Computed values

compound & symmetry & system & functional & remark & transition level above valence band (+3/+1) [eV] & transition level below conduction band (+3/+1) [eV] & transition level above valence band (+1/0) [eV] & transition level below conduction band (+1/0) [eV] & transition level above valence band (0/-1) [eV] & transition level below conduction band (0/-1) [eV] \\
\hline
NiAs-type magnesium telluride & P6$_3$/mmc & Sb-on-Te substitution ($\mathrm{Sb_{Te}}$) & HSE06 & further charges may be stable & 0.01 & 1.50 & 0.20 & 1.31 & 0.38 & 1.13 \\